Within mBEEF, IrO2 (iridium(IV) oxide) [P42/mnm] (shear strain of +3.38% between the [100] and [001] directions) is found to have a DOS within ~0.2 eV of EF of 0.479 states/eV per atom, a strain energy per atom of 4.748 meV/atom and a shear component of the stress tensor of 4.263 GPa.
Within r²SCAN, Sr2In [P-62m] (remark: doubtful) is found to have a DOS within ~0.2 eV of EF of 0.789 states/eV per atom.
D023 Pd3In (-0.5% isotropic strain within the (001) plane) was studied in r²SCAN (remark: doubtful: the average over energy may be far from the value at the Fermi level itself, and can even change the other way), where its DOS within ~0.2 eV of EF equals 0.360 states/eV per atom.
Within rVV10, NbPtSe2Te2 [P-3m1] is found to have a DOS within ~0.2 eV of EF of 0.487 states/eV per atom.
NbSn2Se2S4 [C2/m] ((001) in-plane biaxial strain of +1.5%, no out-of-plane cell relaxation) was studied in DFT-LDA, where its DOS within ~0.2 eV of EF equals 0.289 states/eV per atom.
TlKIn2O2 (thallium potassium indium oxide) [Cm] (under an applied pressure of 4 GPa) was studied in HSE, where its DOS within ~0.2 eV of EF equals 0.051 states/eV per atom.
Within HSE, Ti2NbSb (titanium niobium antimonide) [Ama2] (-2.25% isotropic strain within the (001) plane) is found to have a DOS within ~0.2 eV of EF of 0.768 states/eV per atom.
V7Mo2 [C2/m] (+2.25% biaxial strain in the (100) plane) was studied in r²SCAN, where its DOS within ~0.2 eV of EF equals 1.305 states/eV per atom, its strain energy per atom equals 13.20 meV/atom and its average of the two in-plane principal stresses (tension taken as positive) equals 6.490 GPa.
Within GGA-PBEsol, CaMgAl4 [F-43m] is found to have a DOS within ~0.2 eV of EF of 0.442 states/eV per atom, a G_Hill of 26.34 GPa, a Young's modulus E in the Hill approximation of 69.09 GPa, an elastic stiffness constant C11 of 102.6 GPa, an elastic stiffness constant C12 of 40.39 GPa and an elastic stiffness constant C44 of 23.57 GPa.
Ni2Si (dinickel silicide) [P63/mmc] (constrained to the Pt2Si lattice) was studied in r²SCAN, where its DOS within ~0.2 eV of EF equals 0.612 states/eV per atom, its spin polarization around the Fermi energy equals -4.01 % and its max. atomic spin moment ms equals 0.064 μB.
Zr6C (zirconium carbide) [P-31m] was studied in HSE12s, where its DOS within ~0.2 eV of EF equals 0.540 states/eV per atom.
Within LAK, SiC (carborundum) [P-4m2] is found to have a DOS within ~0.2 eV of EF of 0.235 states/eV per atom.
Within HSE12s, the Sr-Ag-Al compound SrAgAl [P-62m] is found to have a DOS within ~0.2 eV of EF of 0.480 states/eV per atom.
Hf2Nb2WC5 (hafnium niobium tungsten carbide) [R3m] ((0001) in-plane biaxial strain of +1.6%, no out-of-plane cell relaxation) was studied in r²SCAN, where its DOS within ~0.2 eV of EF equals 0.263 states/eV per atom, its strain energy per atom equals 12.77 meV/atom and its average of the two in-plane principal stresses (tension taken as positive) equals 10.69 GPa.
Within OFR2, Ba2Pt4GeSb3 [P-4m2] (+0.8% isotropic strain within the (110) plane) (remark: doubtful) is found to have a DOS within ~0.2 eV of EF of 0.571 states/eV per atom.
beta′-TaRu (-0.5% isotropic strain within the (100) plane) was studied in DFT-LDA, where its DOS within ~0.2 eV of EF equals 0.992 states/eV per atom, its average Fermi velocity equals 5.030 10⁵ m/s, its strain energy per atom equals 0.959 meV/atom and its average of the two in-plane principal stresses (tension taken as positive) equals -1.824 GPa.
Within GGA-PBEsol, MnIr4Al5 [P4/mmm] is found to have a DOS within ~0.2 eV of EF of 0.319 states/eV per atom, a spin polarization around the Fermi energy of -62.49 %, a max. atomic spin moment ms of 1.389 μB, a magneto-crystalline anisotropy energy per atom (positive values indicate an easy axis) of 0.008 meV/atom, a uniaxial magnetocrystalline anisotropy constant Ku (positive for easy axis) of 0.100 MJ/m³ and an orbital moment of the most magnetic element of 0.048 μB.
Within DFT-LDA, SeTe [C2/m] is found to have a DOS within ~0.2 eV of EF of 0.335 states/eV per atom.
ordered In0.5Ga0.5Bi [C2/m] ((001) in-plane biaxial strain of +2.4%, no out-of-plane cell relaxation) was studied in SOGGA, where its DOS within ~0.2 eV of EF equals 0.411 states/eV per atom.
GaB4AsSb4 [Cm] (-3.6% biaxial strain in the (001) plane) was studied in SCAN, where its DOS within ~0.2 eV of EF equals 0.089 states/eV per atom.
Sc2Ti2BiSb [I4mm] was studied in GGA-PBEsol, where its DOS within ~0.2 eV of EF equals 1.113 states/eV per atom, its G_Hill equals 47.10 GPa, its Young's modulus E in the Hill approximation equals 120.9 GPa, its elastic stiffness constant C11 equals 130.0 GPa, its elastic stiffness constant C12 equals 75.28 GPa and its elastic stiffness constant C13 equals 64.24 GPa.
Within DFT-LDA, the Fe-Co-Pd-Cu compound Fe3CoPdCu [P3m1] is found to have a DOS within ~0.2 eV of EF of 0.776 states/eV per atom, a spin polarization around the Fermi energy of -34.90 %, a max. atomic spin moment ms of 2.538 μB, a magneto-crystalline anisotropy energy per atom (positive values indicate an easy axis) of -0.044 meV/atom, a uniaxial magnetocrystalline anisotropy constant Ku (positive for easy axis) of -0.613 MJ/m³ and an orbital moment of the most magnetic element of 0.059 μB.
Within r²SCAN, Fe2S3 (diiron trisulfide) [R-3c] is found to have a DOS within ~0.2 eV of EF of 0.541 states/eV per atom.
Within vdW-DF-cx, the Ta-Ti-W compound Ta3Ti2W3 [Immm] (+1.6% strain along [001], no Poisson relaxation) is found to have a DOS within ~0.2 eV of EF of 1.077 states/eV per atom.